formula & symmetry & case & functional & enthalpy relative to the P4/mmm phase [meV/atom] \\
\hline
Pb2ZrTiO6 & I4mm & at 5 GPa & MACE-MPA-0 (machine-learned potential) & -31.36 \\